clean α-Al2O3(0001), C atom (bonded to H, 2 C and Co; one of 5 alike) of intact adsorbed CoCp(CO)2, surface concentration Γ = 0.73 nm⁻² by HSE06 ΔSCF on r²SCAN+rVV10 geometries (remark: its lab check passed, but had no case like this) => core-level C 1s binding energy (from the vacuum level of the adsorbate-free surface, calibrated to one measured line) 290.88 eV
BN in F-43m, in shear on (111) along [11-2], other stresses relaxed by r2SCAN => shear modulus (at small strain) 361 GPa
deposition of solid Mo from gaseous Mo(CH2CHCH2)4 and H2O by Mo(CH2CHCH2)4 + 12 H2O → Mo + 12 CO + 22 H2, with all other species gaseous by RPBE//rev-vdW-DF2 (remark: this method missed its lab check, putting depositions too far uphill) => electronic reaction energy 17.11 eV, reaction free energy with each gas at 1 bar (200 °C) -0.86 eV, reaction free energy with each gas at 1 bar (300 °C) -3.64 eV, reaction free energy with each gas at 1 bar (400 °C) -6.45 eV
(2,4-dimethylpentadienyl)(ethylcyclopentadienyl)ruthenium adsorbed on α-cristobalite SiO2(101) with 2.4 OSiMe3 and 2.4 OH per nm², adsorbed without dissociation, 0.61/nm² by r²SCAN+rVV10 (remark: distant slab atoms move, so it may depend on the cell's size; one of several forms of this termination) => deformation energy of the surface 0.05 eV, deformation energy of the adsorbate 0.04 eV, interaction energy of the deformed adsorbate and surface -0.68 eV, nonlocal dispersion term of the adsorption energy -0.53 eV
vitreous InGaZnO4, reaction In-O + H2O → In-OH + H-O of one molecule with one In-O bond, at one 2.27 Å bond picked as typical, with the attacked In bonded to 6 O, and the leaving O to 2 Ga, 1 Zn and 1 In at angles of 95°, 96° and 96° to the bond, with the molecule beside it, before it reacts by r²SCAN+rVV10 (remark: a learned potential made the glass; other bonds change too) => distance from the attacked In to the leaving O 2.25 Å, distance from the attacked In to the molecule's O 3.04 Å, distance from the molecule's O to the transferred H 1.02 Å, distance from the leaving O to the transferred H 2.90 Å
gaseous HfOCl, name: chlorooxohafnium by ωB97M-V//ωB97X-D3(BJ) => Hf 6s share of the extra electron's orbital in the relaxed anion 68 %, Hf 5d share of the extra electron's orbital in the relaxed anion 17 %, share of the extra electron's orbital in the relaxed anion that lies outside the free atoms' occupied shells 10 %, root-mean-square radius of the extra electron's orbital in the relaxed anion 2.1 Å
4H-SiC in P63mc, nitrogen–oxygen defect pair (N_C–O_i), 4H polytype, +1 charge state, C site with 4 Si neighbors at 1.88–1.90 Å by r2SCAN => Bader charge of Si (mean over 2 atoms 3.1 Å from the defect's centre) 2.75 e, Bader charge of C (mean over 2 atoms 3.2 Å from the defect's centre) -2.72 e, Bader charge of C (mean over 2 atoms 3.6 Å from the defect's centre) -2.74 e, Bader charge of Si (one atom 3.9 Å from the defect's centre) 2.74 e
a-HfO2 slab with 6.7 surface OH per nm², reaction C4H10O3P* + H2O → BuPO3H2 + OH* at a full inhibitor layer of butylphosphonic acid (bound by BuPO3H2 + OH* → PC4H10O3* + H2O; 3.3 per nm²), A = 1.19 nm², P = 10 Pa by transition-state theory on ωB97M-V//r²SCAN+rVV10 (remark: r2SCAN+rVV10 missed its lab check on layers' densities and losses; one patch of a glass that a learned potential made; the saddle may be that of another motion) => log10 of the reverse rate constant in s⁻¹ (250 °C) 11.9, log10 of the reaction probability per collision (250 °C) -17.6
silicon (100)-(2×1) with a single fluorine on each dimer atom, etch step (*Si)2(*SiF)Si• + SF6(g) → (*Si)2(*SiF)SiF + SF5(g) (the dangling bond taking F from SF6), cell area 1.18 nm² by r²SCAN+rVV10 => length of the new Si-F bond in the product 1.60 Å
gaseous Si(nPr)Cl, name: chloro(propyl)silicon by r²SCAN-D4//ωB97X-D3(BJ) (remark: this method's mean absolute error is over its lab check's limit) => adiabatic electron affinity 1.13 eV
the reaction CCHCHCHCC* → CCHCHCHC* + C* on Rh(111) by harmonic transition-state theory on optB88-vdW//rev-vdW-DF2 (remark: the same calculation in rev-vdW-DF2 missed its lab check on barriers) => log10 of the forward rate constant in s⁻¹ (200 °C) 3.7, log10 of the forward rate constant in s⁻¹ (300 °C) 5.3, log10 of the forward rate constant in s⁻¹ (400 °C) 6.4, log10 of the backward rate constant in s⁻¹ (300 °C, per site at unit coverages) 2.5
(0001) face of beta-Si3N4 carrying 6.0 NH2 sites and 6.0 NH sites per nm², band of the symmetric N-H stretch of hydrogen-bonded NH2 bonded to Si (one mode per cell) at the reacting site after the step N-H* + MoCl5 → N-MoCl4* + HCl, simulation cell of 1.5 nm² by r²SCAN+rVV10 (remark: the product may have lower forms) => mean length of the stretching bonds 1.014 Å, Cartesian force constant between the bond's two atoms (along the bond) 40.6 eV/Å², hydrogen-bond length from H to Cl or N 2.42 Å
monoclinic ZrO2 in P21/c, Au_i diffusion, path: the lowest for long-range travel within one plane, charge +3 by HSE06 (remark: not checked against measurements) => migration barrier 3.68 eV
surface reaction ZnF(ads) → Zn(ads) + F(ads) on Ru(0001) by rev-vdW-DF2 => Zn-F distance in the transition state (breaking bond) 2.58 Å, magnitude of the transition state's imaginary frequency (rigid slab) 50 cm-1, net Bader charge on the adsorbate in the transition state -0.36 e, zero-point correction to the forward barrier -0.02 eV
surface reaction CCHCHCHCCHC_ads → CHCCHCHCHC_ads + C_ads over Ir(111) by harmonic transition-state theory on rev-vdW-DF2 (remark: this method missed its lab check on barriers) => log10 of the forward rate constant in s⁻¹ (200 °C) -4.7, log10 of the forward rate constant in s⁻¹ (300 °C) -1.4, log10 of the forward rate constant in s⁻¹ (400 °C) 0.9, log10 of the backward rate constant in s⁻¹ (300 °C, per site at unit coverages) -0.7
one Li atom on a free-standing 1H-TaS2 sheet with an isolated Ta vacancy by rev-vdW-DF2 (remark: not checked against measurements) => barrier to pass through the sheet from its deepest site 0.61 eV
gas-phase dissociation Ni(CNMe)⁺ → Ni + CNMe⁺, CNMe: methyl isocyanide by ωB97M-V//ωB97X-D3(BJ) (remark: not checked against measurements; unsure, as CCSD(T) disagrees; the double hybrid and the other functionals disagree) => dissociation energy at 0 K 6.96 eV
gaseous TiFCl2, name: dichlorofluorotitanium by ωB97M-V//ωB97X-D3(BJ) => Ti 3d share of the extra electron's orbital in the relaxed anion 84 %, Cl 3p share of the extra electron's orbital in the relaxed anion 10 %, share of the extra electron's orbital in the relaxed anion that lies outside the free atoms' occupied shells 7 %, root-mean-square radius of the extra electron's orbital in the relaxed anion 1.2 Å
Cl-loss channel forming MoO(NH2)⁻ in DEA to gaseous MoOCl(NH2) by B2GP-PLYP-D3(BJ)//ωB97X-D3(BJ) (remark: not checked against measurements; a ground state's spin is unsure; spin-contaminated) => thermochemical threshold energy at 0 K 3.64 eV
Cu at the coincidence-site interface joining Mo(001) to TiN(001), 0.79 nm² of interface per solute atom, surface cell ratio 8:9, relative rotation 45°, residual TiN strain -0.7% / -0.7% by RPBE (remark: not checked against measurements; an idealized interface, with no sites tried inside the TiN) => segregation energy from a substitutional site in bulk Mo (negative if bound) (most stable site) -2.07 eV
gas-phase dissociative ionization e⁻ + SiF3(NMe2) → SiF3 + NMe2⁺ + 2 e⁻ by r²SCAN-D4//ωB97X-D3(BJ) (remark: not checked against measurements; a ground state's spin is unsure; the ion is taken intact, though it has a lower isomer) => thermochemical threshold energy at 0 K 12.78 eV
a free-standing (01-11) film of 6 cation layers cut from hexagonal (P-3m1) La2O3, indexed on a 3.9 × 3.9 × 6.1 Å cell, in-plane lattice relaxed, with areas as cut, bare by r²SCAN+rVV10 (remark: not checked against measurements; the k-mesh can miss a band edge) => electron affinity (from the bulk band edge, mean of both faces) 1.08 eV
Si dangling bond back-bonded to three C atoms near the SiO2/4H-SiC(11-20) interface, 0.8 Å into the 4H-SiC from interface 2, total charge 0, reaction: Si• + H2 → Si-H + H by r2SCAN (remark: one path at one site in one model; the H2 is bound to the site; the same calculation in HSE06 missed its lab check) => forward barrier 0.10 eV, reverse barrier 0.06 eV, reaction energy (final less initial state) 0.04 eV
HF2⁻-induced splitting of GeF3-SnH3 (GeSn model cluster) at its Ge–Sn bond under aqueous conditions, 1 M etchant, 3 more waters treated explicitly, associative channel by ωB97M-V/SMD//B3LYP-D4 (remark: this method missed its lab check) => Gibbs energy of the third intermediate relative to the separated reactants (with the bond broken and a new group on the center, 25 °C) 107.6 kJ/mol, Gibbs energy of the fourth transition state relative to the separated reactants (H transfer, 25 °C) 115.2 kJ/mol, Gibbs energy of the product complex relative to the separated reactants (25 °C) -28.0 kJ/mol